First-principles data

With DFT-PBEsol, we obtain for the (10-11) facet of rhombohedral AgIn12Bi6 (#148) (t_film = 16.2 Å) (remark: doubtful: the cells may differ in a second way, such as a distortion that only some of them made, so their differences needn't come from the stated change) a specific surface energy of 0.36 J m⁻².

Calculations on the (110) facet of tetragonal MgLa3Al2 (#123) (t_film = 7.9 Å) with PET-MAD-S 1.6 (machine-learned potential) yield a specific surface energy of 0.86 J m⁻².